First-principles data

CAM-B3LYP gives orthorhombic CaZrO3 (Pnma) ([010] axis strained by +1.6%, remaining dimensions unchanged) a theoretical electronic band gap of 8.9 eV.